Calculated properties

| formula | space group | case | functional | remark | E_rel (reference: P3m1 ordering, 38% unlike pairs) [meV/atom] |
|---|---|---|---|---|---|
| CdHgTe2 (cadmium mercury telluride) | P3m1, #156 | P3m1 order with 50% unlike pairs | Stillinger-Weber (force field) | - | 0.000 |
| GaAlP2 | P3m1 | P3m1 order with 50% unlike pairs | PET-OMat-S (machine-learned potential) | - | 0.408 |
| Ga3Al5N8 (gallium aluminum nitride) | P3m1, #156 | P3m1 order with 12% unlike pairs | DFT (PBEsol) | - | -1.622 |
| Mg3Zn5O8 | P3m1 | P3m1 order with 12% unlike pairs | rSCAN | doubtful: it includes the strain energy of another functional's geometry | 2.510 |
| Zn2SSe | P3m1, #156 | P3m1 order with 12% unlike pairs | PET-OMat-S (machine-learned potential) | - | -0.504 |
| MgZnO2 | P3m1 | P3m1 order with 25% unlike pairs | DFT (PBE) | - | 1.734 |
| HfSSe | P-3m1, #164 | P-3m1 order with 12% unlike pairs | PBE+D3(BJ) | - | 2.345 |